| Formula | Symmetry | System | Functional | Volume [Å³ per atom] |
|---|---|---|---|---|
| ZrAu₃ | Pmmn | +3% equibiaxial strain in (010) | r2SCAN | 18.7 |